Simulation summary

r2SCAN predicts that cleavage fracture on a (0001) plane decorated with Mn_Ru substitutional defects in hexagonal Ru (ruthenium metal) (space group P6_3/mmc) (3.95 Mn atoms/nm² (1 per 4 primitive surface cells), charge-neutral supercell, cleaved between atomic layers 2.13 Å apart) (remark: r2SCAN probably overstates the clean faces' magnetism) has a maximum atomic moment m_max at a rigid cleavage opening of 2.2 Å of 3.67 μ_B and a maximum local magnetic moment at large rigid separation of 3.67 μ_B.

PBEsol on rescaled r2SCAN geometries predicts that a self-supporting film (orientation (001), thickness 4.12 nm) of tetragonal NbAs (niobium monoarsenide) (space group I4_1md) (28 atomic layers thick, inequivalent surfaces, Nb termination on top) has a highest atom-resolved magnetic moment of 0.77 μ_B, a min. on-site moment μ_min (negative if antiparallel to μ_max) of -0.02 μ_B and a net total of the atom-resolved magnetic moments (28-atom cell) of 0.78 μ_B.